Calculated properties

Within DD-PBE0 on HSE06 geometries, Ti on In's site next to Zn on In's site in bixbyite In2O3 [Ia-3] (charge +1, spin 1/2, on the In site with 6 O at a mean 2.19 Å and the In site with 6 O at a mean 2.19 Å, about C1 symmetry, nucleus: In with 6 O at 2.12 to 2.29 Å, 4.79 Å from the atom with the most spin) (remark: a lower, rearranged state exists; the isotropic part lacks core polarization) is found to have an isotropic ¹¹⁵In hyperfine coupling a of -43.7 MHz and an axial ¹¹⁵In hyperfine coupling b (A∥ = a + 2b) of 1.62 MHz.
Within DD-PBE0 on HSE06 geometries, a defect pair of a missing P atom and Se substituting for P in zinc-blende indium phosphide (charge +1, spin 1/2, about C1 symmetry, nucleus: In with 4 P at 2.55 to 2.57 Å, 8.4 Å from the atom with the most spin) (remark: this charge is never the stable one; the isotropic part lacks core polarization) is found to have an isotropic ¹¹⁵In hyperfine coupling a of 117 MHz and an axial ¹¹⁵In hyperfine coupling b (A∥ = a + 2b) of 6.86 MHz.
A defect pair of a missing In atom and Sn substituting for In in IGZO [#10] (Ga and Zn ordered in rows, charge -1, spin 1/2, on the In site with 6 O at a mean 2.19 Å and the In site with 6 O at a mean 2.19 Å, about C1 symmetry, nucleus: In with 6 O at 2.11 to 2.27 Å, 3.98 Å from the atom with the most spin) was studied in DD-PBE0 on HSE06 geometries (remark: the isotropic part lacks core polarization), where its isotropic ¹¹⁵In hyperfine coupling a equals -3.08 MHz and its axial ¹¹⁵In hyperfine coupling b (A∥ = a + 2b) equals 0.24 MHz.